Computed values

HSE06 gives a neutral Vac(O) center in rutile MnO₂ (cell size N_atoms = 24) a M_tot per cell of 0.000 μB and a maximum local spin moment of 3.091 μB.

WC gives a neutral Vac(Y) center (site 3 of 3) in Y₆TaNbO₁₄ (No. 12) (cell size N_atoms = 44) a M_tot per cell of 3 μB and a maximum local spin moment of 0.729 μB.

PBEsol predicts that a neutral P-on-Hg antisite in Cs4HgP2 (R-3m) (28-atom cell) has a M_tot per cell of 1 μB and a maximum local spin moment of 0.157 μB.

ωB97X predicts that a Fe(Ge) center in Ba₂GeSe₄ (No. 11) (site fraction 1/4) has a M_tot per cell of 4 μB and a maximum local spin moment of 3.553 μB.

PBEsol gives H substituting for O (site 1 of 4) in Zn2Si3O8 (C2/m) (1 in 24) a M_tot per cell of 1 μB and a maximum local spin moment of 0.064 μB.

r²SCAN predicts that an I(S) center (site 2 of 3) in Cu₃PS₄ (No. 31) (dopant: I, 3.12%) has a M_tot per cell of 1 μB and a maximum local spin moment of 0.210 μB.

r²SCAN+rVV10 gives a Co(V) center in Ca₃V₂O₈ (No. 12) (site fraction 1/8) a M_tot per cell of 4 μB and a maximum local spin moment of 2.343 μB.

HSE06 gives a Si(Sb) center (site 3 of 3) in ScGeSb₃Te₇ (No. 156) (site fraction 1/9) (remark: doubtful) a M_tot per cell of 0.500 μB and a maximum local spin moment of 0.074 μB.

PBEsol+SOC gives Cu substituting for Ge (5-fold site) in CaGe2O5 (Pbam) (1 in 8) a M_tot per cell of 1 μB, a maximum local spin moment of 0.511 μB and a maximum absolute site-resolved orbital moment m_orb of 0.009 μB.

r²SCAN gives a Co(Zr) center in BaZrO₃ (No. 140) (site fraction 1/6) (remark: doubtful: the moment doesn't fit the electron count, so bands are partly filled on this k-mesh) a M_tot per cell of 4.875 μB and a maximum local spin moment of 3.220 μB.

GAM gives a P(S) center (site 2 of 3) in orthorhombic LaS₂ (site fraction 1/32) (remark: doubtful) a M_tot per cell of 0.493 μB and a maximum local spin moment of 0.167 μB.

PBEsol predicts that Re substituting for Ge (site 1 of 2) in GeSe2 (Fdd2) (1 in 12) has a M_tot per cell of 1 μB and a maximum local spin moment of 0.481 μB.

PBEsol gives As substituting for Se (next to 2 Ac, 3 Rb and 1 Y) in Rb2AcYSe4 (P2/m) (1 in 16) a M_tot per cell of 0.999 μB and a maximum local spin moment of 0.293 μB.

LDA predicts that a neutral Vac(K) center (14-fold site) in K₅AgO₂Cl₂ (No. 65) (cell size N_atoms = 30) has a M_tot per cell of 1 μB and a maximum local spin moment of 0.182 μB.

HSE06 predicts that an Au(Mg) center (5-fold site) in Mg₃BN₃ (No. 123) (site fraction 1/24) (remark: doubtful) has a M_tot per cell of 0.979 μB.

PBEsol predicts that a Zn(Ag) center (site 2 of 4) in AgVO₃ (No. 1) (site fraction 1/8) (remark: doubtful: it relaxed to a cell whose proportions differ from the given one's by over 8%) has a M_tot per cell of 1 μB and a maximum local spin moment of 0.216 μB.

DD-r²SCANH predicts that a neutral Vac(Ga) center (next to 3 As and 1 P) in Ga₅P₃As₂ (No. 44) (cell size N_atoms = 50) (remark: doubtful) has a M_tot per cell of 1 μB.

rVV10 gives As substituting for S (site 6 of 8) in TiSn3S8 (P3m1) (1 in 24) (remark: doubtful: the moment doesn't fit the electron count, so bands are partly filled on this k-mesh) a M_tot per cell of 0.750 μB and a maximum local spin moment of 0.198 μB.

DD-RSH-CAM gives Er substituting for Nb in B-Nb2O5 (C2/c) (1 in 8) a M_tot per cell of 5 μB.

PBEsol gives a Pt(Fe) center (14-fold site) in VFe₄Al₃ (No. 123) (site fraction 1/16) (remark: doubtful) a M_tot per cell of 4.326 μB.

PBEsol predicts that a neutral Se-on-Pb antisite (site 3 of 7) in Pb7S4Se3 (P1) (28-atom cell) (remark: doubtful) has a M_tot per cell of 0.167 μB and a maximum local spin moment of 0.063 μB.

PBEsol gives a neutral O vacancy (site 2 of 3) in BaV2O6 (C2/m) (27-atom cell) a M_tot per cell of 2 μB and a maximum local spin moment of 0.362 μB.

PBEsol predicts that a neutral Vac(Ba) center (site 1 of 2) in KBa₂TlI₆ (No. 146) (cell size N_atoms = 30) (remark: doubtful: the moment doesn't fit the electron count, so bands are partly filled on this k-mesh) has a M_tot per cell of 1.508 μB and a maximum local spin moment of 0.175 μB.

HSE06 gives a Ba(Rb) center (site 1 of 2) in Rb₂InBiBr₆ (No. 146) (site fraction 1/6) a M_tot per cell of 1 μB and a maximum local spin moment of 0.395 μB.